First-principles data

Within r²SCAN, a N interstitial (Nᵢ) in monoclinic zirconium dioxide (overall spin moment 1 μB when the defect charge is +4, 0 μB when it is +3, metastable arrangement when it is +3) (remark: one charge is never the lowest (negative U); the host also self-traps holes; such energies were too low in their lab check) is found to have an optical ionization energy (vertical) for hole detrapping from charge +4 of 1.78 eV.

An isolated 1.2 nm thick (101̄0) slab of NbSi₂ (niobium disilicide) [P6₂22] ([12̄10] transport at 300 K, 17-atomic-layer slab with two Si-terminated surfaces, each cleaved 0.66 Å above the underlying Si layer, from projections onto atom-centered spheres) was studied in r²SCAN, where its fraction of the ballistic conductance carried by layer 13 from the top (Si) equals 1.3 %, its fraction of the ballistic conductance carried by layer 14 from the top (Si) equals 1.5 %, its fraction of the ballistic conductance carried by layer 15 from the top (Nb) equals 19.2 %, its fraction of the ballistic conductance carried by layer 16 from the top (Si) equals 0.9 % and its fraction of the ballistic conductance carried by layer 17 from the top (Si) equals 5.4 %.

Within B3LYP-D4/C-PCM, the intermediate in the aqueous cleavage of the Si-Cl bond of Si(SiH3)3-Cl (a cluster model of silicon after a halogen's etch) by acid hydrolysis with H3O⁺ (4 further explicit waters, etchant at 1 mol/L, associative path; at this point: adduct) is found to have a d(Si–Cl) for the bond to the leaving group of 2.433 Å, a Si–O bond distance (new bond) of 2.022 Å and an angle between the newly formed bond and the leaving-group bond of 178 degrees.

diffusion of Cl along the Σ9 (221)[11̄0] symmetric tilt grain boundary of fcc Cu was studied in RPBE (remark: the same calculation in r2SCAN missed its lab check), where its migration energy of the Cl–vacancy pair on Cu sites along [11̄0] equals 0.57 eV, its migration energy of the Cl–vacancy pair on Cu sites along [114̄] equals 0.64 eV and its Em of the Cl interstitial/interstitialcy along [114̄] equals 0.54 eV.

Within PBEsol ΔSCF on r²SCAN+rVV10 geometries, a surface O atom (bonded to 2 Hf, and to Sn of the adsorbate; accepting an H bond from O; 0.6 Å below the adsorbate-free surface's top heavy atom) beside intact adsorbed SnCl4 on hydroxylated monoclinic HfO2(-111), with 2.3 terminal OH and 2.3 bridging OH per nm² (coverage 0.76 per nm²) (remark: its lab check passed, but had no case like this; a bond of the surface opens) is found to have an EB(O 1s) (adsorbate-free surface E_vac = 0, calibrated to one experimental line) of 536.00 eV and an EB(O 1s) − EB(substrate O 1s) of 0.65 eV.

Within RPBE on r²SCAN geometries, Os at the Rh position (Os_Rh) in RhSi (rhodium silicide) [Pnma] (chemical potentials bounded by the elemental phases or spontaneous vacancy formation, competing compounds not considered) (remark: not checked against measurements) is found to have an Os impurity formation energy in the Rh-rich limit, referenced to bulk Os of 1.01 eV and an Os impurity formation energy in the Si-rich limit, referenced to bulk Os of -0.57 eV.

gaseous Ta(NtBu)Cl3 (name: (tert-butylimido)trichlorotantalum) was studied in binary-encounter-Bethe (BEB) theory on G0W0 levels//ωB97X-D3(BJ) (remark: not checked against measurements), where its total electron impact ionisation cross-section at 70 eV equals 28.1 Å², its total electron impact ionisation cross-section at 100 eV equals 27.1 Å², its total electron impact ionisation cross-section at 200 eV equals 21.2 Å², its total electron impact ionisation cross-section at 500 eV equals 12.3 Å² and its total electron impact ionisation cross-section at 1000 eV equals 7.42 Å².

Within r²SCAN+rVV10, the etch step (*Si)(*SiH)Si(OH)2 + OH(g) → (*SiH)Si(OH)3 + *Si• (OH• breaking the Si-Si back bond; once the site has reacted with 1 H2O) on Si(110), with one H on each top Si atom (1.25 nm² cell) is found to have a bond length of the newly formed Si–O bond in the product state of 1.64 Å.